Calculated properties

compound	symmetry	functional	calculated band gap [eV]	expt.
rock-salt CaSe	Fm-3m	HSE06	2.96	band gap 3.85 eV (NaCl type, single crystal, 2 K, indirect, X conduction band to Γ valence band)
HgSnSCl2	Cmcm	HSE06	2.53	-